4H-carborundum, pair made of a P atom occupying a C lattice site and a C self-interstitial (P$_{C}$–C$_{i}$), at the k site of the C sublattice, magnetization 0 μB (charge state +3) and 1 μB (charge state +2), metastable geometry in charge state +3 | DD-r2SCAN (remark: it has rearranged away from the named sites; the pair isn't bound at some charges; such values missed their lab check) | relaxation energy in charge state +3, from the equilibrium geometry of charge state +2: 0.74 eV | relaxation energy in charge state +2, from the equilibrium geometry of charge state +3: 0.77 eV